Relaxed structures from a DFT study of N on O's site near the interface of amorphous Al2O3 on amorphous InGa3Zn2O8

They can include metastable forms and reference structures, such as a clean host or a free molecule. Learned potentials proposed many of the starting structures, and made any amorphous part.

A periodic cell (Al52Ga30In10NO157Zn20, charge +1), relaxed in r2SCAN:
270
Lattice="11 0 0 0 11 0 0 0 25.3497" pbc="T T T"
Ga 8.358 3.853 0.209
O 7.829 9.368 0.257
O 0.275 9.903 0.277
In 2.521 3.911 0.403
Zn 7.457 0.321 0.687
Zn 3.611 0.69 0.685
O 5.701 7.145 0.857
Ga 9.569 9.099 0.903
Ga 5.545 5.201 1.022
Ga 3.387 7.318 1.049
O 5.773 3.184 1.239
O 8.916 5.417 1.16
O 3.68 5.464 1.172
In 10.935 6.187 1.217
O 1.483 7.723 1.214
O 9.012 2.757 1.568
Zn 10.957 2.879 1.63
O 0.391 0.993 1.745
O 2.962 2.307 1.673
O 3.29 10.137 1.777
Zn 1.446 9.708 1.878
O 8.979 10.536 2.145
O 6.293 0.401 2.248
O 0.716 4.489 2.331
O 9.819 7.792 2.302
Ga 6.036 2.146 2.695
Zn 8.273 6.38 2.734
O 3.914 7.819 2.817
O 5.937 5.43 2.913
Ga 10.283 0.406 3.102
Zn 8.771 3.586 3.234
O 7.255 7.938 3.237
Ga 2.738 2.009 3.438
Ga 5.598 7.231 3.352
In 7.302 9.977 3.443
Ga 3.868 9.867 3.484
O 0.358 9.845 3.576
O 4.578 2.518 3.906
O 0.917 6.773 3.896
Ga 10.661 8.096 3.921
O 7.256 2.565 4.02
Zn 4.65 4.583 4.021
Ga 1.156 4.862 4.076
O 2.901 0.373 4.195
O 8.789 5.18 4.234
O 9.933 1.824 4.259
Zn 2.76 7.17 4.403
O 5.447 9.81 4.423
O 1.673 2.942 4.584
O 2.969 5.236 4.683
O 8.55 10.666 5.005
O 3.027 8.932 5.102
Zn 1.591 10.271 5.053
Ga 8.214 1.508 5.241
O 5.164 7.199 5.216
Ga 5.15 2.149 5.647
O 10.029 8.063 5.619
Zn 10.775 2.795 5.79
O 0.389 4.707 5.804
O 5.302 4.019 5.873
Ga 4.762 8.899 5.995
In 8.033 4.83 6.115
O 6.552 1.126 6.17
O 8.8 2.781 6.54
In 2.369 3.986 6.525
Zn 10.714 6.381 6.594
Zn 4.708 6.165 6.729
In 8.973 9.463 6.697
O 0.798 10.486 6.739
O 3.68 2.132 6.815
N 6.083 4.681 6.958
O 4.62 10.418 7.113
Zn 2.029 0.852 7.293
O 1.285 7.193 7.346
O 6.992 9.028 7.28
O 0.961 2.497 7.413
O 9.096 5.891 7.484
Ga 6.447 10.804 7.553
Ga 0.89 8.911 7.717
O 3.415 5.205 7.786
O 4.406 7.936 7.819
O 8.547 0.172 8.078
Ga 4.389 1.803 8.526
In 8.024 2.3 8.547
O 10.14 9.012 8.47
Zn 2.677 6.806 8.702
O 6.108 1.223 8.774
Ga 3.891 9.743 8.756
O 3.119 0.585 8.948
Ga 5.533 4.599 8.91
O 2.144 9.193 9.002
In 6.199 7.875 9.064
Ga 0.399 2.637 9.191
O 7.258 4.089 9.338
Zn 8.928 5.176 9.277
O 9.711 3.232 9.517
O 4.45 3.236 9.63
O 0.161 0.822 9.738
O 5.524 9.747 9.734
Ga 9.526 10.901 9.739
O 1.615 3.889 9.827
O 5.118 6.155 9.85
O 7.934 7.205 9.911
Ga 9.631 7.922 9.898
O 10.371 6.296 10.182
Zn 1.775 10.905 10.27
O 8.213 1.046 10.552
Zn 6.327 0.324 10.666
O 2.429 6.839 10.72
Ga 3.063 3.29 10.843
O 9.758 9.468 10.985
In 0.848 5.345 11.224
O 2.982 9.826 11.305
O 2.412 1.692 11.471
Ga 4.309 6.384 11.616
In 9.179 2.627 11.674
Zn 7.733 6.303 11.74
O 3.554 4.641 12.006
Ga 2.242 8.324 11.96
O 5.27 1.118 12.063
O 0.017 3.538 12.082
O 8.266 4.521 12.146
O 5.98 7.074 12.2
Zn 3.624 0.226 12.481
O 10.262 1.057 12.806
Ga 1.042 1.521 12.764
Ga 9.82 9.09 12.845
O 8.442 7.845 12.927
O 0.615 8.301 12.942
O 3.496 7.468 13.019
O 0.736 5.636 13.3
Ga 6.177 1.925 13.411
O 1.935 0.026 13.481
Ga 6.675 8.285 13.471
O 8.027 2.146 13.594
O 6.008 3.739 13.646
O 6.561 10.085 13.726
Al 7.861 4.118 13.821
Zn 4.125 4.175 13.761
Al 0.189 4.06 13.869
O 1.395 2.759 14.024
Al 0.741 7.069 14.269
O 9.725 10.017 14.426
Ga 9.456 0.946 14.57
O 9.556 4.034 14.591
O 7.516 5.634 14.768
Al 3.764 7.519 14.838
O 4.218 5.72 15.024
O 5.791 7.628 15.047
O 5.534 1.396 15.111
O 3.404 9.325 15.091
Al 2.035 10.484 15.128
O 2.11 6.841 15.3
O 10.354 7.291 15.293
Al 6.489 10.869 15.28
O 3.326 3.447 15.503
Al 5.901 5.803 15.61
Al 8.797 6.508 15.713
Al 1.531 2.513 15.803
O 0.86 4.303 15.83
O 8.085 0.39 15.885
O 10.575 1.91 15.87
Al 2.558 5.15 15.854
Al 9.991 9.002 15.937
O 2.351 0.955 16.039
O 0.717 9.665 16.034
O 8.313 8.23 16.087
Al 4.826 2.72 16.169
Al 9.862 3.573 16.374
O 5.87 4.141 16.468
O 5.785 9.822 16.486
Al 6.64 8.236 16.715
Al 4.118 9.384 16.728
O 9.05 5.198 16.921
O 8.167 2.882 16.951
O 4.123 7.665 17
O 6.742 6.397 17.159
Al 7.385 4.432 17.358
Al 8.056 1.218 17.462
O 2.66 5.313 17.601
O 4.399 1.967 17.664
O 2.977 10.209 17.666
O 1.641 2.586 17.755
Al 1.218 9.636 17.767
Al 2.776 1.039 17.913
Al 2.957 6.989 18.141
O 10.285 9.132 18.108
O 10.42 3.487 18.185
O 1.496 7.971 18.233
O 6.628 0.634 18.324
Al 1.296 4.348 18.353
O 6.938 8.567 18.445
O 9.454 0.823 18.477
Al 0.019 1.816 18.525
O 1 0.23 18.576
O 0.222 5.744 18.6
Al 9.559 5.077 18.946
Al 7.342 6.863 18.916
Al 10.85 7.455 18.953
O 7.6 4.8 19.078
O 9.089 6.885 19.074
Al 5.23 1.583 19.211
Al 9.546 10.255 19.346
Al 6.478 10.088 19.368
O 3.495 0.961 19.674
O 4.838 9.368 19.678
O 3.559 6.813 19.774
O 6.046 2.941 20.135
O 1.998 4.248 20.067
O 6.065 6.47 20.092
O 0.572 1.911 20.242
O 8.05 10.072 20.235
Al 1.089 0.163 20.474
Al 6.244 4.729 20.524
O 5.814 0.488 20.625
O 2.215 9.757 20.605
O 9.868 4.712 20.673
O 0.277 7.517 20.679
Al 5.004 7.846 20.657
Al 3.891 10.502 20.68
Al 3.037 5.511 20.822
O 10.539 10.337 20.77
Al 1.411 3.036 21.242
O 4.468 4.637 21.417
Al 6.652 1.846 21.481
Al 0.131 5.839 21.526
Al 1.826 8.157 21.534
O 6.329 8.575 21.681
O 1.885 6.255 21.925
O 3.683 8.171 21.911
Al 7.696 9.565 21.903
O 8.334 2.343 21.974
O 7.27 4.889 22.044
Al 8.956 4.214 22.14
O 1.104 0.413 22.279
O 2.786 2.448 22.254
O 0.513 3.988 22.385
O 4.024 10.927 22.501
Al 10.722 10.179 22.585
Al 4.22 3.403 22.667
O 9.193 9.055 22.723
O 9.877 6.031 22.774
O 7.198 0.082 22.882
O 5.708 2.465 22.856
Al 2.583 0.822 23.045
O 0.916 8.835 23.044
Al 8.525 1.349 23.46
Al 6.652 5.751 23.476
Al 9.32 7.469 23.543
Al 4.283 7.903 23.516
O 5.085 6.389 23.55
Al 5.475 10.777 23.552
O 10.034 0.478 23.877
O 9.329 3.766 23.934
Al 0.091 3.981 24.053
O 7.664 7.094 24.07
O 5.44 9.126 24.214
O 4.103 3.475 24.434
O 2.175 0.546 24.705
O 2.956 8.011 24.682
Al 5.767 2.611 24.776
O 6.683 4.542 24.843
Al 1.127 8.39 24.783
O 5.214 0.854 24.937
O 7.585 1.928 24.865
O 0.965 5.175 25.001
O 10.333 7.708 24.989
O 0.582 2.602 25.056
Al 6.644 8.155 25.101
Al 0.456 0.755 25.205

A periodic cell (Al52Ga30In10NO157Zn20, charge +2, net moment 1 μB), relaxed in r2SCAN:
270
Lattice="11 0 0 0 11 0 0 0 25.3497" pbc="T T T"
Ga 8.383 3.799 0.179
O 7.87 9.363 0.244
O 0.275 9.899 0.263
In 2.551 3.936 0.398
Zn 7.532 0.31 0.669
Zn 3.615 0.713 0.665
Ga 9.595 9.072 0.905
Ga 5.614 5.203 0.988
O 5.944 7.13 1
O 8.927 5.363 1.14
Ga 3.266 7.307 1.072
O 5.815 3.172 1.226
O 3.74 5.495 1.164
In 10.921 6.149 1.19
O 1.431 7.721 1.223
O 9.072 2.688 1.52
Zn 0.02 2.87 1.629
O 0.441 0.972 1.732
O 2.996 2.338 1.669
O 3.297 10.149 1.735
Zn 1.449 9.768 1.865
O 9.014 10.508 2.148
O 6.346 0.37 2.205
O 0.787 4.491 2.324
O 9.852 7.761 2.312
Ga 6.082 2.105 2.656
Zn 8.314 6.383 2.706
O 3.933 7.842 2.759
O 5.982 5.388 2.898
Ga 10.336 0.365 3.08
Zn 8.799 3.532 3.16
Ga 5.649 7.226 3.16
Ga 2.771 2.012 3.427
O 7.315 7.905 3.383
Ga 3.858 9.894 3.442
In 7.333 9.957 3.436
O 0.395 9.824 3.585
O 4.634 2.491 3.881
Zn 4.612 4.559 3.877
O 1.037 6.777 3.928
Ga 10.738 8.061 3.92
O 7.311 2.486 4.009
O 2.86 0.372 4.144
Ga 1.198 4.882 4.082
O 9.059 5.138 4.086
O 10.006 1.767 4.254
Zn 2.89 7.173 4.433
O 5.444 9.927 4.385
O 1.707 2.942 4.577
O 3.033 5.195 4.732
O 8.573 10.615 5.024
O 5.048 7.284 5.101
O 3.012 8.989 5.086
Zn 1.596 10.34 5.107
Ga 8.324 1.465 5.236
Ga 5.355 2.197 5.576
O 10.109 7.981 5.627
Zn 10.919 2.748 5.722
O 5.576 4.107 5.664
O 0.485 4.692 5.84
Ga 4.755 8.981 5.902
In 8.418 4.821 5.996
O 6.69 1.178 6.258
N 6.338 4.985 6.357
O 8.926 2.758 6.522
In 2.495 3.945 6.512
Zn 10.859 6.368 6.641
Zn 4.874 6.273 6.685
In 9.048 9.413 6.694
O 0.611 10.327 6.713
O 3.938 2.339 6.762
O 4.687 10.419 7.101
O 7.058 9.011 7.336
O 0.997 2.529 7.449
O 1.465 7.081 7.416
O 9.226 5.879 7.508
Ga 6.507 10.785 7.576
Zn 1.49 0.678 7.701
Ga 0.899 8.769 7.731
O 3.743 5.116 7.815
O 4.415 7.919 7.837
O 8.569 0.162 8.108
O 10.157 8.859 8.449
Ga 4.366 1.807 8.46
In 7.947 2.306 8.463
Ga 3.879 9.783 8.708
O 6.078 1.206 8.794
Zn 2.862 6.789 8.777
O 3.07 0.618 8.873
O 6.984 4.171 8.86
O 2.121 9.286 8.966
Ga 5.218 4.648 9.053
In 6.175 7.913 9.101
Ga 0.29 2.784 9.182
Zn 8.774 5.225 9.26
O 9.561 3.296 9.499
O 0.155 0.869 9.598
O 4.369 3.143 9.728
O 1.565 3.953 9.835
O 5.468 9.765 9.755
Ga 9.482 10.968 9.781
O 7.878 7.147 9.908
Ga 9.576 7.915 9.919
O 4.99 6.233 9.955
O 10.252 6.284 10.279
Zn 1.794 10.973 10.323
O 8.166 1.101 10.558
Zn 6.261 0.366 10.673
O 2.368 6.867 10.746
Ga 2.956 3.267 10.899
O 9.707 9.499 10.966
In 0.797 5.398 11.25
O 2.953 9.83 11.321
O 2.315 1.657 11.476
In 9.137 2.637 11.708
Ga 4.259 6.408 11.729
Zn 7.716 6.33 11.803
O 3.491 4.637 12.032
Ga 2.19 8.344 11.978
O 5.216 1.113 12.1
O 10.959 3.569 12.073
O 8.143 4.497 12.109
O 5.95 7.076 12.266
Zn 3.614 0.177 12.549
O 10.223 1.034 12.786
Ga 1.001 1.472 12.817
Ga 9.79 9.12 12.848
O 8.406 7.885 12.918
O 0.564 8.306 12.947
O 3.44 7.5 13.061
O 0.717 5.644 13.322
Ga 6.141 1.911 13.443
Ga 6.643 8.306 13.513
O 1.909 10.993 13.51
O 7.993 2.139 13.605
O 5.965 3.726 13.667
Al 7.807 4.122 13.822
Zn 4.084 4.16 13.781
O 6.519 10.104 13.757
Al 0.159 4.066 13.873
O 1.369 2.758 14.011
Al 0.707 7.08 14.288
O 9.697 10.027 14.438
Ga 9.41 0.945 14.582
O 9.512 4.041 14.569
O 7.479 5.647 14.759
Al 3.731 7.53 14.888
O 4.185 5.726 15.026
O 5.499 1.397 15.141
O 5.761 7.638 15.077
O 3.393 9.338 15.115
Al 2.015 10.478 15.168
O 2.072 6.852 15.323
O 10.315 7.298 15.301
Al 6.456 10.876 15.319
O 3.289 3.45 15.513
Al 5.868 5.809 15.622
Al 8.759 6.513 15.724
O 10.542 1.919 15.844
Al 1.5 2.518 15.804
O 0.821 4.303 15.81
O 8.057 0.39 15.904
Al 2.518 5.156 15.857
O 2.321 0.964 16.046
Al 9.96 9.007 15.956
O 0.69 9.659 16.045
O 8.28 8.241 16.087
Al 4.792 2.731 16.189
Al 9.831 3.578 16.367
O 5.839 4.15 16.478
O 5.762 9.824 16.523
Al 6.619 8.238 16.736
Al 4.098 9.387 16.759
O 8.138 2.885 16.945
O 9.024 5.198 16.915
O 4.087 7.662 17.002
O 6.728 6.398 17.166
Al 7.36 4.434 17.365
Al 8.034 1.227 17.476
O 2.634 5.309 17.601
O 4.363 1.973 17.679
O 2.943 10.213 17.672
O 1.609 2.591 17.757
Al 1.186 9.632 17.781
Al 2.743 1.043 17.923
O 10.259 9.132 18.111
O 10.387 3.483 18.182
Al 2.927 6.983 18.151
O 1.47 7.968 18.242
O 6.604 0.644 18.332
Al 1.288 4.344 18.374
O 9.434 0.829 18.485
Al 10.994 1.822 18.545
O 6.929 8.565 18.461
O 0.977 0.233 18.58
O 0.211 5.732 18.613
Al 7.332 6.861 18.927
Al 9.545 5.066 18.953
Al 10.832 7.446 18.966
O 7.585 4.795 19.084
O 9.078 6.875 19.078
Al 5.201 1.587 19.219
Al 6.465 10.094 19.373
Al 9.531 10.259 19.352
O 3.463 0.957 19.686
O 4.828 9.364 19.683
O 3.547 6.813 19.776
O 6.015 2.945 20.139
O 2.019 4.24 20.069
O 6.055 6.47 20.102
O 0.57 1.913 20.249
O 8.035 10.076 20.242
Al 1.093 0.158 20.473
Al 6.235 4.729 20.53
O 5.789 0.487 20.626
O 2.216 9.741 20.613
O 9.865 4.696 20.675
O 0.266 7.506 20.688
Al 4.996 7.846 20.666
Al 3.888 10.501 20.687
Al 3.037 5.514 20.833
O 10.538 10.338 20.766
Al 1.433 3.025 21.242
Al 6.638 1.843 21.475
O 4.473 4.667 21.455
Al 0.134 5.821 21.529
Al 1.823 8.143 21.539
O 6.316 8.571 21.702
O 1.881 6.252 21.929
O 3.688 8.133 21.937
Al 7.693 9.556 21.908
O 8.323 2.335 21.951
O 7.266 4.89 22.043
Al 8.946 4.199 22.131
O 1.113 0.408 22.275
O 2.805 2.436 22.255
O 0.545 3.991 22.375
O 4.029 10.899 22.51
Al 10.723 10.175 22.576
Al 4.226 3.402 22.674
O 9.199 9.049 22.712
O 9.886 6.01 22.782
O 7.197 0.071 22.884
O 5.713 2.468 22.854
Al 2.594 0.808 23.041
O 0.913 8.831 23.041
Al 8.532 1.344 23.435
Al 6.666 5.751 23.479
Al 9.336 7.462 23.524
Al 4.285 7.905 23.55
Al 5.481 10.757 23.565
O 5.113 6.41 23.703
O 10.04 0.477 23.862
O 9.351 3.728 23.905
Al 0.111 3.972 24.037
O 7.685 7.092 24.048
O 5.446 9.115 24.26
O 4.122 3.486 24.439
O 2.179 0.54 24.698
O 2.939 8.008 24.701
O 7.599 1.92 24.847
Al 5.78 2.601 24.764
O 6.714 4.524 24.825
Al 1.109 8.393 24.777
O 5.213 0.86 24.924
O 0.6 2.6 25.05
O 0.987 5.171 24.986
O 10.335 7.691 24.983
Al 6.686 8.142 25.104
Al 0.46 0.755 25.181

A periodic cell (Al52Ga30In10NO157Zn20, charge +3), relaxed in r2SCAN:
270
Lattice="11 0 0 0 11 0 0 0 25.3497" pbc="T T T"
Ga 8.44 3.785 0.177
O 7.856 9.33 0.312
O 0.314 9.905 0.272
In 2.578 3.916 0.397
Zn 7.304 0.244 0.548
Zn 3.68 0.72 0.664
Ga 9.62 9.098 0.921
Ga 5.641 5.109 1.038
O 8.963 5.375 1.128
O 6.069 7.021 1.068
Ga 3.269 7.255 1.061
O 5.812 3.124 1.243
O 3.77 5.476 1.161
In 10.951 6.149 1.168
O 1.468 7.734 1.254
O 9.187 2.706 1.487
Zn 0.114 2.865 1.641
O 3.025 2.318 1.684
O 0.497 0.963 1.776
Zn 1.458 9.787 1.875
O 3.254 10.352 1.959
O 6.372 0.359 2.235
O 9.11 10.465 2.199
O 0.857 4.516 2.31
O 9.922 7.769 2.328
Ga 6.127 2.102 2.713
Zn 8.393 6.419 2.684
O 4.027 7.864 2.717
O 5.937 5.282 2.975
Ga 10.368 0.39 3.14
Zn 8.921 3.536 3.139
Ga 5.72 7.128 3.119
Ga 2.846 1.959 3.431
O 7.345 7.891 3.414
In 7.411 9.944 3.393
Ga 3.958 9.766 3.496
O 0.5 9.855 3.652
O 7.408 2.591 3.924
Ga 10.812 8.079 3.925
O 4.691 2.36 3.962
Zn 4.677 4.327 3.994
O 1.103 6.771 3.975
Ga 1.255 4.863 4.071
O 9.112 5.172 4.068
O 9.988 1.802 4.279
Zn 2.958 7.145 4.382
O 3.152 0.446 4.501
O 1.745 2.926 4.524
O 5.524 10.016 4.453
O 3.136 5.179 4.796
O 8.586 10.671 5.002
O 5.199 7.223 5.098
O 3.168 8.925 5.073
Ga 8.15 1.506 5.227
Zn 1.737 10.241 5.156
Ga 4.721 1.063 5.524
O 10.124 8.003 5.614
Zn 10.842 2.758 5.722
O 0.501 4.668 5.806
O 5.662 4.04 5.889
In 8.367 4.867 5.93
Ga 5.052 8.902 5.97
O 6.512 1.083 6.149
N 6.239 5.002 6.406
O 8.785 2.783 6.52
In 2.456 3.857 6.494
Zn 4.548 6.253 6.573
Zn 10.866 6.355 6.588
In 8.966 9.407 6.624
O 3.853 2.275 6.733
O 0.644 10.338 6.691
O 4.609 10.537 6.952
O 6.869 9.021 7.105
O 0.904 2.545 7.443
O 9.22 5.888 7.446
O 1.424 7.105 7.425
Ga 6.496 10.834 7.619
Zn 1.425 0.71 7.717
Ga 0.83 8.788 7.725
O 3.639 5.114 7.81
O 4.382 8.007 7.757
O 8.446 0.107 8.098
Ga 4.32 1.889 8.448
In 7.878 2.396 8.446
O 10.073 8.89 8.404
Ga 3.813 9.843 8.583
O 6.88 4.308 8.696
O 6.045 1.327 8.764
Zn 2.759 6.825 8.825
O 3.052 0.645 8.86
O 2.084 9.303 8.946
Ga 5.115 4.718 9.038
In 6.094 7.922 9.058
Ga 0.223 2.82 9.185
Zn 8.75 5.294 9.203
O 9.492 3.36 9.477
O 5.515 9.889 9.509
O 0.104 0.892 9.569
O 4.311 3.203 9.73
O 1.504 3.984 9.833
O 7.812 7.194 9.845
Ga 9.428 10.995 9.755
O 4.856 6.317 9.914
Ga 9.512 7.968 9.904
O 10.173 6.333 10.273
Zn 1.788 10.996 10.315
O 8.133 1.161 10.51
Zn 6.222 0.454 10.627
O 2.281 6.891 10.764
Ga 2.889 3.304 10.91
O 9.668 9.537 10.948
In 0.713 5.434 11.251
O 2.962 9.837 11.297
O 2.276 1.67 11.457
In 9.11 2.651 11.717
Ga 4.223 6.431 11.747
Zn 7.702 6.351 11.789
O 3.477 4.66 12.03
Ga 2.161 8.379 11.986
O 5.196 1.124 12.085
O 10.924 3.592 12.065
O 8.108 4.515 12.094
O 5.927 7.105 12.224
Zn 3.605 0.175 12.549
O 10.204 1.037 12.771
Ga 0.983 1.464 12.82
Ga 9.768 9.144 12.841
O 8.38 7.91 12.88
O 0.536 8.325 12.943
O 3.419 7.529 13.06
O 0.684 5.658 13.32
Ga 6.123 1.916 13.44
Ga 6.622 8.32 13.504
O 1.9 10.986 13.499
O 7.976 2.145 13.589
O 5.95 3.733 13.657
O 6.5 10.119 13.75
Al 7.788 4.139 13.818
Zn 4.072 4.167 13.781
Al 0.143 4.074 13.878
O 1.357 2.764 13.994
Al 0.688 7.093 14.287
O 9.686 10.039 14.435
Ga 9.396 0.954 14.582
O 9.492 4.04 14.562
O 7.468 5.665 14.75
Al 3.719 7.54 14.893
O 4.176 5.737 15.017
O 5.485 1.405 15.135
O 5.751 7.648 15.066
O 3.386 9.349 15.112
Al 2.006 10.483 15.168
O 2.059 6.861 15.315
O 10.299 7.307 15.3
Al 6.446 10.885 15.318
O 3.279 3.457 15.509
Al 5.859 5.82 15.622
Al 8.745 6.523 15.733
O 10.534 1.925 15.83
Al 1.494 2.525 15.797
O 0.81 4.308 15.793
O 8.047 0.402 15.901
Al 2.506 5.166 15.852
O 2.315 0.971 16.039
Al 9.952 9.015 15.955
O 0.682 9.664 16.045
O 8.271 8.255 16.084
Al 4.783 2.74 16.189
Al 9.821 3.58 16.368
O 5.835 4.16 16.473
O 5.757 9.832 16.523
Al 6.613 8.249 16.738
Al 4.093 9.396 16.755
O 9.018 5.2 16.912
O 8.131 2.888 16.95
O 4.084 7.669 16.993
O 6.726 6.408 17.163
Al 7.355 4.437 17.368
Al 8.036 1.229 17.48
O 2.634 5.316 17.595
O 4.364 1.979 17.681
O 2.942 10.219 17.672
O 1.607 2.595 17.754
Al 1.184 9.633 17.783
Al 2.744 1.048 17.923
O 10.267 9.133 18.12
O 10.383 3.482 18.183
Al 2.937 6.986 18.156
O 1.479 7.97 18.25
O 6.607 0.647 18.339
Al 1.305 4.344 18.385
O 9.436 0.828 18.491
O 6.931 8.57 18.462
O 0.981 0.235 18.587
Al 10.996 1.825 18.556
O 0.223 5.727 18.632
Al 7.342 6.867 18.928
Al 9.552 5.064 18.958
Al 10.842 7.445 18.975
O 7.584 4.805 19.087
O 9.088 6.875 19.075
Al 5.207 1.595 19.223
Al 6.476 10.1 19.378
Al 9.542 10.259 19.363
O 3.474 0.959 19.691
O 4.845 9.365 19.702
O 3.575 6.808 19.775
O 6.023 2.954 20.148
O 2.058 4.23 20.068
O 6.09 6.491 20.138
O 0.586 1.913 20.256
O 8.044 10.057 20.252
Al 1.107 0.157 20.48
Al 6.256 4.739 20.544
O 5.806 0.494 20.637
O 2.234 9.739 20.625
O 9.872 4.697 20.682
O 0.272 7.509 20.698
Al 5.011 7.853 20.686
Al 3.901 10.506 20.69
Al 3.061 5.514 20.838
O 10.548 10.345 20.779
Al 1.468 3.017 21.24
Al 6.658 1.851 21.473
O 4.497 4.677 21.485
Al 0.15 5.816 21.53
Al 1.836 8.137 21.545
O 6.299 8.606 21.766
O 1.895 6.249 21.924
Al 7.718 9.546 21.922
O 8.344 2.321 21.954
O 3.702 8.107 21.957
Al 8.967 4.18 22.134
O 7.287 4.876 22.061
O 1.136 0.405 22.287
O 2.834 2.421 22.261
O 0.58 3.987 22.367
O 4.052 10.879 22.523
Al 10.744 10.175 22.586
Al 4.252 3.389 22.681
O 9.223 9.038 22.727
O 9.925 5.995 22.806
O 7.237 0.048 22.913
O 5.737 2.451 22.863
Al 2.619 0.796 23.052
O 0.937 8.831 23.051
Al 8.569 1.344 23.449
Al 6.696 5.724 23.509
Al 9.37 7.451 23.535
Al 5.517 10.7 23.54
Al 4.314 7.894 23.565
O 5.16 6.415 23.776
O 10.076 0.473 23.878
O 9.395 3.696 23.899
Al 0.153 3.965 24.029
O 7.724 7.067 24.062
O 5.465 9.088 24.324
O 4.151 3.445 24.452
O 2.232 0.515 24.72
O 2.964 8.013 24.719
Al 5.83 2.593 24.761
O 6.746 4.481 24.843
Al 1.134 8.408 24.783
O 5.306 0.8 24.942
O 7.628 1.92 24.854
O 0.675 2.596 25.047
O 1.027 5.17 24.979
O 10.364 7.706 24.999
Al 6.709 8.075 25.133
Al 0.501 0.753 25.196
